First-principles data

Within r²SCAN molecular dynamics, the recoil ejection of HfF from the surface of fluorinated monoclinic HfO2(001), with 7.6 bridging F per nm², then modified (added HF: 0.9 per nm²) (outward-normal kick to HfF (4× Hf-O, 2× Hf-F surface bonds, Hf at −1.74 Å relative to the highest atom), 1.06 nm² cell area, 0 K, one trajectory, 14.12 eV recoil, fragment comprising the kicked atoms and ligands that remained bound to them, less any that dissociated) (remark: may be off, as the trajectory didn't conserve energy well) is found to have a peak retarding force on the leaving fragment of 5.17 eV/Å and a fragment rise at F_max of 1.75 Å.

Within r²SCAN molecular dynamics, the recoil ejection of SiBr from the surface of Si(111) with an on-top H monolayer (one per top Si) in which Br replaces H at an areal density of 5.2 nm⁻² (kick along the outward normal to the group SiBr as a whole, which has 3 Si-Si bonds to the surface and whose Si lies 2.23 Å below the highest atom, 1.15 nm² cell at 0 K, one trajectory after a recoil of 16.42 eV, the departing fragment being the kicked atoms with any ligands that hung on them, less any that have broken away) is found to have a peak retarding force on the leaving fragment of 4.57 eV/Å and a fragment rise at F_max of 1.12 Å.